Calculated properties

monoclinic Sb(SeO3)F (P21/m) by r²SCAN+rVV10 -> conduction-band effective mass 0.91 m₀
NdCuIn (P-62m) by DFT (r2SCAN) -> resistivity × MFP, worst axis 33.3 ×10⁻¹⁶ Ω m²
orthorhombic intermetallic CaPd5Sn3 (Cmcm) by DFT (r2SCAN) -> reflectivity at 450 nm 53 %, reflectivity at 550 nm 60 %, reflectivity at 633 nm 63 %, reflectivity at 650 nm 63 %
tetragonal intermetallic ScFe2Pt9 (P4/mmm) by DFT (r2SCAN) -> calculated Eg^SOC 0.00 eV
triclinic C12H24Cl4CuN6O8S2 (P-1) by hybrid DFT (HSE06) -> largest sphere-integrated Cu moment magnitude 0.72 μB
tetragonal intermetallic Co4Al (I4/m) by DFT (r2SCAN) -> net magnetic moment μ 1.30 μB/atom
tetragonal magnesium mercury zinc selenide Mg2HgZn2Se5 (I-4m2) by r²SCAN+rVV10 -> shear modulus 19.6 GPa, Young's modulus E 52.7 GPa, Poisson ratio 0.35, crystal density 5.13 g/cm3, bulk modulus −V(∂P/∂V) 57.4 GPa, elastic anisotropy (universal index) 1.0
rhombohedral BaHf4(PO4)6 (R-3) by hybrid DFT (HSE06) -> calculated minimum direct energy gap 7.03 eV, calculated Eg^SOC 7.00 eV, calculated direct band gap with SOC 7.00 eV
tetragonal intermetallic Mg12In3Ga (P4/mmm) by DFT (r2SCAN) -> gallium 4p occupation number per atom 3.5, Ga 4p-band center vs. EF (occupied states) -2.42 eV
trigonal hafnium zirconium nitride Hf2Zr3N4 (P-3m1) by DFT (r2SCAN) -> calculated energy band gap 0.00 eV
monoclinic intermetallic Zr4Rh (Cc) by DFT (r2SCAN) -> zirconium 4d occupation number per atom 3.1, Zr 4d-band center vs. EF (occupied states) -1.68 eV, rhodium 4d occupation number per atom 8.3, Rh 4d-band center vs. EF (occupied states) -3.00 eV
monoclinic potassium thallium cadmium chloride KTlCd2Cl6 (C2/c) by r²SCAN+rVV10 -> enthalpy of formation -1.52 eV atom⁻¹
Cs2NaIrH6 (P-3m1) by DFT (r2SCAN) -> Vzz at the Cs nucleus 11.3 ×10²¹ V/m², EFG asymmetry (Cs) 0.00, Cs quadrupolar coupling magnitude 0.939 MHz, highest zero-field quadrupole resonance frequency of the Cs nuclei 0.201 MHz, Vzz at the Na nucleus -3.93 ×10²¹ V/m², EFG asymmetry (Na) 0.00
orthorhombic HfZrAs2Se2 (Imm2) by hybrid DFT (HSE06) -> calculated Eg^SOC 0.00 eV
monoclinic calcium manganese nitride Ca9Mn2N8 (Cm) by DFT (r2SCAN) -> stiffness coefficient c44 47.4 GPa, stiffness coefficient c55 36.3 GPa, stiffness coefficient c66 48.5 GPa, stiffness coefficient c15 15.6 GPa, stiffness coefficient c25 -1.7 GPa, stiffness coefficient c35 24.9 GPa
t-LaNbO4 by DFT (r2SCAN) -> oxygen 2p occupation number per atom 4.8, VBM-referenced center of mass of the occupied O 2p partial DOS -1.77 eV
orthorhombic calcium nickel silicide CaNi5Si2 (Immm) by DFT (r2SCAN) -> ε1 at 633 nm -8.3, dielectric loss factor ε″ at 633 nm wavelength 18
triclinic rubidium bismuth plutonium oxide Rb4BiPu3O12 (P-1) by r²SCAN+U -> Vzz at the Bi nucleus 58.7 ×10²¹ V/m², EFG asymmetry (Bi) 0.59, Bi quadrupolar coupling magnitude 599 MHz, highest zero-field quadrupole resonance frequency of the Bi nuclei 97.0 MHz
monoclinic calcium yttrium selenide Ca3Y4Se8 (C2/m) by r²SCAN+rVV10 -> yttrium 4d occupation number per atom 2.0, selenium 4p occupation number per atom 4.9, Se 4p-band center vs. EF (occupied states) -4.31 eV
Bi2(SO4)3 (C2/c) by DFT (r2SCAN) -> bulk modulus K 40 GPa
monoclinic sodium calcium lanthanum sulfide NaCa2LaS4 (P2/m) by DFT (r2SCAN) -> lanthanum 5d occupation number per atom 1.8, lanthanum 4f occupation number per atom 0.2, VBM-referenced center of mass of the occupied La 4f partial DOS -1.09 eV, sulfur 3p occupation number per atom 5.2, VBM-referenced center of mass of the occupied S 3p partial DOS -1.40 eV
triclinic C9H13NO5 (P-1) by r²SCAN+rVV10 -> conduction-band effective mass 13.00 m₀
monoclinic Sc6GeSe5 (C2/m) by DFT (r2SCAN) -> plasma frequency ωp 4.03 eV, root-mean-square Fermi velocity 5.01 ×10⁵ m/s, interconnect figure of merit ρλ 16.1 ×10⁻¹⁶ Ω m², min. plasma freq. 3.75 eV, highest plasma frequency ωp in any direction 4.26 eV, ρλ product along the best axis 14.8 ×10⁻¹⁶ Ω m²
hexagonal Ti4GeSbN2 (P-6m2) by DFT (r2SCAN) -> atomic volume 13.7 Å³/atom